Q: What does r2SCAN+rVV10 give for orthorhombic SrGd₂O₄(001) with a cubic Si(111) overlayer?
A: The shortest distance across is 1.68 Å.

Task: estimate the r2SCAN+rVV10 result for SrGeS₃ (No. 14).
Answer: volume 24.7 Å³ per atom